| Formula | Space group | Case | Method | Remark | Result |
|---|---|---|---|---|---|
| BaAg2SiSeS3 | P1 | mobile holes (h⁺) | r2SCAN+SOC | - | Seebeck coefficient at 600 K (doping 1e+18 per cm³) 485 μV/K; Seebeck coefficient at 600 K (doping 1e+19 per cm³) 290 μV/K; Seebeck coefficient at 600 K (doping 1e+20 per cm³) 120 μV/K |
| Zr2InC MAX phase | - | conduction electrons | r2SCAN+SOC | The undoped crystal's own electrons and holes change the coefficient by 10 μV/K or more up to 10²¹ per cm³ at 300 K, up to 10²¹ at 600 K and up to 10²¹ at 900 K, and the second set's often at heavier doping and lower temperature too. Those values, of which some even have their sign reversed, hang on the overlap, and on giving electrons and holes the same relaxation time. r2SCAN can close a real gap. HSE06 gives these bands no gap | Seebeck coefficient at 600 K (doping 1e+18 per cm³) 8 μV/K; Seebeck coefficient at 600 K (doping 1e+19 per cm³) 8 μV/K; Seebeck coefficient at 600 K (doping 1e+20 per cm³) 8 μV/K; Seebeck coefficient at 600 K (doping 1e+21 per cm³) 6 μV/K |
| NbOBr3 (niobium oxytribromide) | P-42_1m | conduction electrons | r2SCAN+SOC | The electrons are so heavy that they may hop rather than move in bands, which the calculation assumes | Seebeck coefficient at 600 K (doping 1e+18 per cm³) -758 μV/K; Seebeck coefficient at 600 K (doping 1e+19 per cm³) -560 μV/K; Seebeck coefficient at 600 K (doping 1e+20 per cm³) -362 μV/K; Seebeck coefficient at 600 K (doping 1e+21 per cm³) -170 μV/K |
| Cu2ZnSiSe2S2 | Fmm2 | mobile holes (h⁺) | r2SCAN+SOC | - | Seebeck coefficient at 600 K (doping 1e+18 per cm³) 692 μV/K; Seebeck coefficient at 600 K (doping 1e+19 per cm³) 494 μV/K; Seebeck coefficient at 600 K (doping 1e+20 per cm³) 305 μV/K; Seebeck coefficient at 600 K (doping 1e+21 per cm³) 150 μV/K |